Calculated properties

Ta$_{3}$O$_{7}$F (Cmmm), (0 1 0) slab, 10.7 Å film by r²SCAN+D3(BJ) → γ$_{surf}$ 1.48 J m-2
CuZn$_{3}$Ga (Cmcm), (0 1 0) slab, 11.5 Å film by optPBE-vdW (remark: doubtful: it includes the strain energy of another functional's geometry) → γ$_{surf}$ 0.90 J m-2
ordered In$_{1.5}$Al$_{0.5}$O$_{3}$ (P$\bar{6}$m2), (11$\bar{2}$0) slab, 3.4 Å film by HSE06 → γ$_{surf}$ 0.83 J m-2
ordered Mg$_{0.5}$Hg$_{0.5}$Se (Cm), (0 1 0) slab, 10.7 Å film by PBEsol → γ$_{surf}$ 0.34 J m-2
HfPdCuIn (F$\bar{4}$3m), (1 1 0) slab, 6.8 Å film by TM (remark: doubtful: it includes the strain energy of another functional's geometry) → γ$_{surf}$ 1.92 J m-2
Sr$_{3}$Ir$_{2}$Ga$_{4}$ (C2/m), (0 1 0) slab, 6.7 Å film by r2SCAN → γ$_{surf}$ 0.95 J m-2
ZrTiTe$_{3}$ (P2$_{1}$/m), (1 0 0) slab, 13.5 Å film by r²SCAN+SOC (remark: doubtful: it includes the strain energy of another functional's geometry) → γ$_{surf}$ 0.66 J m-2
Rb4KI5 (I4/mmm), (110) surface, 14.5 Å film by MACE-MPA-0 (machine-learned potential) → γ$_{surf}$ 0.08 J m-2